Computed values

1. Mg₅PdIn₂Ga₂ (No. 127): r2SCAN meta-GGA interband ε2 (3 eV) 10, interband ε2 (5 eV) 2.4
2. YMgAg₄ (No. 12): r2SCAN meta-GGA interband ε2 (3 eV) 8.9, interband ε2 (5 eV) 4.9
3. Nb₂V₄Si₃C₃ (No. 15): r2SCAN meta-GGA interband ε2 (0.5 eV) 84, interband ε2 (0.75 eV) 51, interband ε2 (1 eV) 33, interband ε2 (1.25 eV) 33, interband ε2 (1.5 eV) 25, interband ε2 (2 eV) 18
4. Y₂Ir₄ZnGe₃ (No. 115): r2SCAN meta-GGA interband ε2 (0.5 eV) 48, interband ε2 (0.75 eV) 32, interband ε2 (1 eV) 30, interband ε2 (1.25 eV) 17, interband ε2 (1.5 eV) 22, interband ε2 (2 eV) 19